Task: estimate the PBEsol+U result for Pt substituting for In in CuAu-ordered CuInS2 [P-4m2] (1 in 8) (remark: doubtful).
Answer: M<sub>tot</sub> per cell 0.480 μ_B and max. atomic spin moment m<sub>s</sub> 0.170 μ_B

Task: estimate the r²SCAN+rVV10 result for the point defect I<sub>Te</sub><sup>0</sup> in K<sub>2</sub>TeBr<sub>4</sub>I<sub>2</sub> [C2/m] (36-atom cell).
Answer: M<sub>tot</sub> per cell 1 μ_B and max. atomic spin moment m<sub>s</sub> 0.305 μ_B